Simulation summary

amorphous oxide of In and Ga in the atomic ratio 2:1, Ga atom (neighbours O at 1.82, 1.82, 1.85 and 1.95 Å; nearest metal In at 3.04 Å; 3.04 Å from the defect) at interstitial H (charge +1; as a hydroxyl; nearest metals In at 2.5 Å, In at 2.5 Å, In at 2.6 Å, In at 2.9 Å and Ga at 3.0 Å) by HSE06 ΔSCF on r2SCAN geometries (remark: not checked against measurements; a learned potential made the glass; without the cell's charged background, about 0.2 eV higher per unit of positive charge) -> ΔEB(Ga 2p) with respect to the pristine-film Ga average -0.32 eV